DFT results

amorphous Zr40Bi34Te26 oxide / r2SCAN+rVV10 (remark: a learned potential made the glass) / Cahill-Pohl minimum thermal conductivity at 300 K: 0.62 W/(m K) / Cahill-Pohl minimum thermal conductivity at high temperature: 0.66 W/(m K) / longitudinal speed of sound: 3.46 km/s / transverse speed of sound: 1.98 km/s
amorphous Si62B22C10N6 at 2.080 g/cm³ / r2SCAN+rVV10 (remark: a learned potential made the glass) / Cahill-Pohl minimum thermal conductivity at 300 K: 1.1 W/(m K) / Cahill-Pohl minimum thermal conductivity at high temperature: 1.4 W/(m K) / longitudinal speed of sound: 7.77 km/s / transverse speed of sound: 4.66 km/s
amorphous In57Ga33Sn10 oxide / r2SCAN+rVV10 (remark: a learned potential made the glass) / Cahill-Pohl minimum thermal conductivity at 300 K: 0.93 W/(m K) / Cahill-Pohl minimum thermal conductivity at high temperature: 1.0 W/(m K) / longitudinal speed of sound: 5.09 km/s / transverse speed of sound: 2.56 km/s
melt-quenched amorphous 58.2Al<sub>2</sub>O<sub>3</sub>–23.6Na<sub>2</sub>O–18.2SiO<sub>2</sub> (mol%) / r2SCAN+rVV10 (remark: a learned potential made the glass) / Cahill-Pohl minimum thermal conductivity at 300 K: 1.2 W/(m K) / Cahill-Pohl minimum thermal conductivity at high temperature: 1.5 W/(m K) / longitudinal speed of sound: 6.55 km/s / transverse speed of sound: 3.70 km/s
melt-quenched amorphous Ge<sub>32</sub>Si<sub>29</sub>Te<sub>39</sub> / r2SCAN+rVV10 (remark: a learned potential made the glass; its conductivities tend to be high) / Cahill-Pohl minimum thermal conductivity at 300 K: 0.40 W/(m K) / Cahill-Pohl minimum thermal conductivity at high temperature: 0.41 W/(m K) / longitudinal speed of sound: 3.21 km/s / transverse speed of sound: 1.85 km/s
melt-quenched amorphous H<sub>49</sub>C<sub>40</sub>B<sub>11</sub> (1.324 g/cc) / r2SCAN+rVV10 (remark: a learned potential made the glass) / Cahill-Pohl minimum thermal conductivity at 300 K: 1.4 W/(m K) / Cahill-Pohl minimum thermal conductivity at high temperature: 1.8 W/(m K) / longitudinal speed of sound: 6.14 km/s / transverse speed of sound: 3.31 km/s
melt-quenched amorphous Si<sub>0.84</sub>Sr<sub>0.16</sub>O<sub>0.349</sub>N<sub>0.994</sub> / r2SCAN+rVV10 (remark: a learned potential made the glass) / Cahill-Pohl minimum thermal conductivity at 300 K: 1.3 W/(m K) / Cahill-Pohl minimum thermal conductivity at high temperature: 1.7 W/(m K) / longitudinal speed of sound: 7.59 km/s / transverse speed of sound: 4.36 km/s
melt-quenched amorphous C<sub>88</sub>H<sub>12</sub> (3.036 g/cc) / r2SCAN+rVV10 (remark: a learned potential made the glass; the glass is under strong stress) / Cahill-Pohl minimum thermal conductivity at 300 K: 1.9 W/(m K) / Cahill-Pohl minimum thermal conductivity at high temperature: 6.2 W/(m K) / longitudinal speed of sound: 15.9 km/s / transverse speed of sound: 10.1 km/s
amorphous Ge21S65Te14 / r2SCAN+rVV10 (remark: a learned potential made the glass; its conductivities tend to be high) / Cahill-Pohl minimum thermal conductivity at 300 K: 0.30 W/(m K) / Cahill-Pohl minimum thermal conductivity at high temperature: 0.30 W/(m K) / longitudinal speed of sound: 2.39 km/s / transverse speed of sound: 1.35 km/s
melt-quenched amorphous 75GeO<sub>2</sub>–25Ta<sub>2</sub>O<sub>5</sub> (mol%) / r2SCAN+rVV10 (remark: a learned potential made the glass) / Cahill-Pohl minimum thermal conductivity at 300 K: 0.75 W/(m K) / Cahill-Pohl minimum thermal conductivity at high temperature: 0.80 W/(m K) / longitudinal speed of sound: 3.99 km/s / transverse speed of sound: 2.29 km/s
amorphous Al51Ti49 oxide / r2SCAN+rVV10 (remark: a learned potential made the glass) / Cahill-Pohl minimum thermal conductivity at 300 K: 1.3 W/(m K) / Cahill-Pohl minimum thermal conductivity at high temperature: 1.7 W/(m K) / longitudinal speed of sound: 7.37 km/s / transverse speed of sound: 3.94 km/s
melt-quenched amorphous 36.7TiO<sub>2</sub>–31.1PbO–11.1Nb<sub>2</sub>O<sub>5</sub>–21.1SiO<sub>2</sub> (mol%) / r2SCAN+rVV10 (remark: a learned potential made the glass; the cells have voids) / Cahill-Pohl minimum thermal conductivity at 300 K: 0.69 W/(m K) / Cahill-Pohl minimum thermal conductivity at high temperature: 0.74 W/(m K) / longitudinal speed of sound: 3.88 km/s / transverse speed of sound: 2.06 km/s
melt-quenched amorphous Ge<sub>47</sub>Te<sub>36</sub>Se<sub>17</sub> / r2SCAN+rVV10 (remark: a learned potential made the glass; its conductivities tend to be high) / Cahill-Pohl minimum thermal conductivity at 300 K: 0.31 W/(m K) / Cahill-Pohl minimum thermal conductivity at high temperature: 0.32 W/(m K) / longitudinal speed of sound: 2.57 km/s / transverse speed of sound: 1.43 km/s
melt-quenched amorphous 74.2SnO<sub>2</sub>–15.7Al<sub>2</sub>O<sub>3</sub>–10.1Ga<sub>2</sub>O<sub>3</sub> (mol%) / r2SCAN+rVV10 (remark: a learned potential made the glass) / Cahill-Pohl minimum thermal conductivity at 300 K: 1.1 W/(m K) / Cahill-Pohl minimum thermal conductivity at high temperature: 1.2 W/(m K) / longitudinal speed of sound: 5.70 km/s / transverse speed of sound: 2.98 km/s
melt-quenched amorphous As<sub>37</sub>Sb<sub>22</sub>Te<sub>41</sub> / r2SCAN+rVV10 (remark: a learned potential made the glass; its conductivities tend to be high) / Cahill-Pohl minimum thermal conductivity at 300 K: 0.26 W/(m K) / Cahill-Pohl minimum thermal conductivity at high temperature: 0.26 W/(m K) / longitudinal speed of sound: 2.29 km/s / transverse speed of sound: 1.24 km/s
amorphous Si90N10 at 2.528 g/cm³ / r2SCAN+rVV10 (remark: a learned potential made the glass) / Cahill-Pohl minimum thermal conductivity at 300 K: 1.1 W/(m K) / Cahill-Pohl minimum thermal conductivity at high temperature: 1.4 W/(m K) / longitudinal speed of sound: 7.97 km/s / transverse speed of sound: 4.43 km/s
melt-quenched amorphous Al<sub>0.4</sub>Si<sub>0.3</sub>Y<sub>0.3</sub>O<sub>1.37</sub>N<sub>0.187</sub> / r2SCAN+rVV10 (remark: a learned potential made the glass) / Cahill-Pohl minimum thermal conductivity at 300 K: 1.1 W/(m K) / Cahill-Pohl minimum thermal conductivity at high temperature: 1.4 W/(m K) / longitudinal speed of sound: 6.47 km/s / transverse speed of sound: 3.43 km/s
melt-quenched amorphous 64.8HfO<sub>2</sub>–11.7La<sub>2</sub>O<sub>3</sub>–23.5TiO<sub>2</sub> (mol%) / r2SCAN+rVV10 (remark: a learned potential made the glass) / Cahill-Pohl minimum thermal conductivity at 300 K: 0.86 W/(m K) / Cahill-Pohl minimum thermal conductivity at high temperature: 0.95 W/(m K) / longitudinal speed of sound: 4.74 km/s / transverse speed of sound: 2.36 km/s
melt-quenched amorphous 58.8TiO<sub>2</sub>–17.6Al<sub>2</sub>O<sub>3</sub>–23.5HfO<sub>2</sub> (mol%) / r2SCAN+rVV10 (remark: a learned potential made the glass) / Cahill-Pohl minimum thermal conductivity at 300 K: 1.2 W/(m K) / Cahill-Pohl minimum thermal conductivity at high temperature: 1.4 W/(m K) / longitudinal speed of sound: 6.18 km/s / transverse speed of sound: 3.31 km/s
melt-quenched amorphous Ge<sub>26</sub>Se<sub>52</sub>S<sub>22</sub> / r2SCAN+rVV10 (remark: a learned potential made the glass; its conductivities tend to be high) / Cahill-Pohl minimum thermal conductivity at 300 K: 0.25 W/(m K) / Cahill-Pohl minimum thermal conductivity at high temperature: 0.26 W/(m K) / longitudinal speed of sound: 2.16 km/s / transverse speed of sound: 1.17 km/s
melt-quenched amorphous 51.5In<sub>2</sub>O<sub>3</sub>–48.5ZnO (mol%) / r2SCAN+rVV10 (remark: a learned potential made the glass) / Cahill-Pohl minimum thermal conductivity at 300 K: 0.90 W/(m K) / Cahill-Pohl minimum thermal conductivity at high temperature: 1.0 W/(m K) / longitudinal speed of sound: 5.00 km/s / transverse speed of sound: 2.47 km/s
melt-quenched amorphous 67.5SnO<sub>2</sub>–19.9Al<sub>2</sub>O<sub>3</sub>–12.6Ga<sub>2</sub>O<sub>3</sub> (mol%) / r2SCAN+rVV10 (remark: a learned potential made the glass) / Cahill-Pohl minimum thermal conductivity at 300 K: 1.1 W/(m K) / Cahill-Pohl minimum thermal conductivity at high temperature: 1.3 W/(m K) / longitudinal speed of sound: 5.93 km/s / transverse speed of sound: 3.13 km/s
amorphous Si92Zr8 oxide / r2SCAN+rVV10 (remark: a learned potential made the glass) / Cahill-Pohl minimum thermal conductivity at 300 K: 0.99 W/(m K) / Cahill-Pohl minimum thermal conductivity at high temperature: 1.1 W/(m K) / longitudinal speed of sound: 5.51 km/s / transverse speed of sound: 3.33 km/s
melt-quenched amorphous As<sub>12</sub>Ge<sub>33</sub>Se<sub>55</sub> / r2SCAN+rVV10 (remark: a learned potential made the glass; its conductivities tend to be high) / Cahill-Pohl minimum thermal conductivity at 300 K: 0.30 W/(m K) / Cahill-Pohl minimum thermal conductivity at high temperature: 0.31 W/(m K) / longitudinal speed of sound: 2.44 km/s / transverse speed of sound: 1.35 km/s